We ran r²SCAN on solute Rh atoms in TaSi$_{2}$ in P6$_{2}$22 (rich limits set by the pure elements or spontaneous vacancies, ignoring other compounds) (remark: this method missed its lab check; this route is in doubt) and found that its equilibrium activation energy for diffusion by the Ta vacancy mechanism, relative to its most stable site (Ta-rich limit) is 9.78 eV and its equilibrium E$_{a}$ for Ta-vacancy-assisted diffusion from the ground-state site, Si-rich is 7.31 eV.
When solute Pt atoms in Ta$_{2}$C in P$\bar{3}$m1 (rich limits set by the pure elements or spontaneous vacancies, ignoring other compounds) is calculated with optB86b-vdW on r2SCAN geometries (remark: the same calculation in r2SCAN missed its lab check; this route is in doubt), the equilibrium activation energy for diffusion by the Ta vacancy mechanism, relative to its most stable site (Ta-rich limit) is 7.27 eV and the equilibrium E$_{a}$ for Ta-vacancy-assisted diffusion from the ground-state site, C-rich is 6.27 eV.
We ran PBEsol on r2SCAN geometries on solute Ir atoms in TaC in Fm$\bar{3}$m (rich limits set by the pure elements or spontaneous vacancies, ignoring other compounds) (remark: the same calculation in r2SCAN missed its lab check) and found that its equilibrium activation energy for diffusion by the Ta vacancy mechanism, relative to its most stable site (Ta-rich limit) is 7.76 eV, its equilibrium E$_{a}$ for C-vacancy-assisted diffusion from the ground-state site, Ta-rich is 3.95 eV, its equilibrium E$_{a}$ for Ta-vacancy-assisted diffusion from the ground-state site, C-rich is 7.33 eV and its equilibrium activation energy for diffusion by the C vacancy mechanism, relative to its most stable site (C-rich limit) is 5.24 eV.